Task: estimate the r²SCAN result for defect complex of an oxygen vacancy and an added sulfur atom near the a-HfO2/a-InGa3Zn2O8 heterointerface (0.2 Å from interface 1 on the amorphous HfO2 side) (remark: one site in one model; a metastable level in HSE06; the glass itself may hold the carrier; includes a wider rearrangement of the stack; its depth differs with its charge; the same calculation in HSE06 missed its lab check).
Answer: +3/+2 trap level above the valence band edge of amorphous InGa3Zn2O8 0.95 eV

Q: What does HSE06 give for O_i near the a-Al2O3/a-InGa3Zn2O8 interface (0.9 Å into the amorphous InGa3Zn2O8 from interface 2, bonded to 1 Al + 1 Ga + 1 O at charge +2, bonded to 1 Ga + 1 In + 1 Zn at charge -2) (remark: one site in one model; a metastable level; the glass itself may hold the carrier; this method missed its lab check)?
A: The +2/+1 trap level above the valence band edge of amorphous InGa3Zn2O8 is 0.95 eV, the E_CBM(a-InGa3Zn2O8) − ε(+2/+1) is 1.91 eV, the +2/+1 trap level above the valence band edge of amorphous Al2O3 is 0.57 eV, the E_CBM(a-Al2O3) − ε(+2/+1) is 4.87 eV, the +1/0 trap level above the valence band edge of amorphous InGa3Zn2O8 is 0.66 eV and the E_CBM(a-InGa3Zn2O8) − ε(+1/0) is 2.20 eV.